According to DFT-r2SCAN, a neutral vacancy on the Tl sublattice in TlGdW2O8 (space group I-4) has a change in net magnetic moment per vacancy of -0.92 Bohr magnetons. At the DFT-r2SCAN level, a neutral Ga vacancy in Ti2GaN (space group P63/mmc) shows a change in net magnetic moment per vacancy of 0.88 Bohr magnetons. According to DFT-r2SCAN, a neutral vacancy on the W sublattice in Y3W2SbO12 (space group P2) has a change in net magnetic moment per vacancy of 0.00 Bohr magnetons. According to DFT-r2SCAN, a neutral vacancy on the Pt sublattice in Pt11Ge6 (space group Amm2) has a change in net magnetic moment per vacancy of 0.00 Bohr magnetons. According to DFT-r2SCAN, a neutral N vacancy in ScTiN2 (space group Fd-3m) has a change in net magnetic moment per vacancy of 0.00 Bohr magnetons. At the DFT-r2SCAN level, a neutral Y vacancy in YRh2Si2 (space group I4/mmm) shows a change in net magnetic moment per vacancy of 0.00 Bohr magnetons. At the DFT-r2SCAN level, a neutral vacancy on the N sublattice in Na2B5C2N3 (space group C2/c) shows a change in net magnetic moment per vacancy of 1 Bohr magnetons. According to DFT-r2SCAN, a neutral vacancy on the Al sublattice in Ti2AlC MAX phase has a change in net magnetic moment per vacancy of 0.00 Bohr magnetons. At the DFT-r2SCAN level, a neutral vacancy on the Nb sublattice in Hf12Nb37Ge23 (space group Pm) shows a change in net magnetic moment per vacancy of 0.00 Bohr magnetons. At the r2SCAN+rVV10 level, a neutral vacancy on the Tl sublattice in cesium tetrabromothallate(III) (space group P2_1/c) shows a change in net magnetic moment per vacancy of 1 Bohr magnetons. At the DFT-r2SCAN level, a neutral vacancy on the In sublattice in Y2Ag2In (space group P4/mbm) shows a change in net magnetic moment per vacancy of 0.00 Bohr magnetons. According to r2SCAN0, a neutral vacancy on the O sublattice in Zr2O(AsO4)2 (space group Cmce) has a change in net magnetic moment per vacancy of 0.00 Bohr magnetons. At the DFT-r2SCAN level, a neutral vacancy on the Mo sublattice in Ti8Mo9Al47 (space group Pmmm) shows a change in net magnetic moment per vacancy of -1.38 Bohr magnetons. According to DFT-HSE06, a neutral vacancy on the O sublattice in AlTiGeO4(AsO4) (space group P3_1) has a change in net magnetic moment per vacancy of 0.00 Bohr magnetons. According to DFT-r2SCAN, a neutral vacancy on the Cd sublattice in CdInAsTe (space group Pmn2_1) has a change in net magnetic moment per vacancy of 0.00 Bohr magnetons. At the DFT-r2SCAN level, a neutral Nd vacancy in NdOsSi3 (space group I4mm) (remark: 4f moments left out) shows a change in net magnetic moment per vacancy of 0.00 Bohr magnetons. At the DFT-r2SCAN level, a neutral vacancy on the Ni sublattice in Ni2Pd4GaSi5 (space group Pmc2_1) shows a change in net magnetic moment per vacancy of 0.00 Bohr magnetons. At the DFT-r2SCAN level, a neutral vacancy on the Zn sublattice in Ag3PbZn4In(AsO4)6 (space group C2) (remark: unsure) shows a change in net magnetic moment per vacancy of 0.00 Bohr magnetons. According to DFT-r2SCAN, a neutral vacancy on the Ga sublattice in ordered Ga0.25Al0.75N (space group Cm) has a change in net magnetic moment per vacancy of 3 Bohr magnetons. At the r2SCAN+U level, a neutral vacancy on the O sublattice in Ni(HCO3)2 (space group P2_1/c) shows a change in net magnetic moment per vacancy of 0.00 Bohr magnetons. At the r2SCAN+rVV10 level, a neutral Ag vacancy in Ag2CuAsSe4 (space group I-4) shows a change in net magnetic moment per vacancy of 0.00 Bohr magnetons. At the DFT-r2SCAN level, a neutral vacancy on the O sublattice in strontium hafnate (space group Pnma) shows a change in net magnetic moment per vacancy of 0.00 Bohr magnetons. According to DFT-r2SCAN, a neutral vacancy on the Zr sublattice in Zr4Pd3CuPb4 (space group P-43m) has a change in net magnetic moment per vacancy of 0.00 Bohr magnetons. At the DFT-r2SCAN level, a neutral vacancy on the O sublattice in Tl3Sc5O12 (space group P1) shows a change in net magnetic moment per vacancy of 0.00 Bohr magnetons.